DFT results

* La₂Fe₂Co₁₂Cu₃ (space group R3m, rhombohedral): r2SCAN volume 13.4 Å^3/atom
* Li₅CuO₄ (space group C2/m, monoclinic): r2SCANh volume 9.3 Å^3/atom